DFT results

* monoclinic hafnium oxide in No. 14, Ca on the Hf site, charge -1, spin 1/2, about C1 symmetry, nucleus: Hf with 7 O at 2.04 to 2.22 Å, 2.2 Å from the atom with the most spin: PBEsol on HSE06 geometries (remark: this charge is never the stable one; the isotropic part lacks core polarization) isotropic ¹⁷⁷Hf hyperfine coupling a -12.0 MHz, axial ¹⁷⁷Hf hyperfine coupling b (A∥ = a + 2b) -0.39 MHz
* HZO in No. 7, Cr on the Hf site, polar orthorhombic phase, Hf and Zr in alternate (001) planes, charge -2, spin 2, about C1 symmetry, nucleus: Hf with 7 O at 2.04 to 2.29 Å, 3.69 Å from the atom with the most spin: r2SCAN on HSE06 geometries (remark: hardly checked against measurements for such a metal; the isotropic part lacks core polarization) isotropic ¹⁷⁷Hf hyperfine coupling a 0.75 MHz, axial ¹⁷⁷Hf hyperfine coupling b (A∥ = a + 2b) 0.07 MHz
* hafnon (hafnium silicate), Ni on the Hf site, charge -2, spin 1, about C2v symmetry, nucleus: Hf with 8 O at 2.06 to 2.31 Å, 3.43 Å from the atom with the most spin, mean of 2 alike: DD-PBE0 on HSE06 geometries (remark: hardly checked against measurements for such a metal; the isotropic part lacks core polarization) isotropic ¹⁷⁷Hf hyperfine coupling a -1.08 MHz, axial ¹⁷⁷Hf hyperfine coupling b (A∥ = a + 2b) 0.09 MHz
* wurtzite AlN in P63mc, Ga on Al's site next to Hf on Al's site, charge 0, spin 1/2, about C1 symmetry, nucleus: Hf with 5 N at 2.02 to 2.94 Å, part of the defect and with the most spin: r2SCAN on HSE06 geometries (remark: hardly checked against measurements for such a metal; the orbital term is left out, and may be large; the isotropic part lacks core polarization) isotropic ¹⁷⁷Hf hyperfine coupling a 133 MHz, axial ¹⁷⁷Hf hyperfine coupling b (A∥ = a + 2b) 24.2 MHz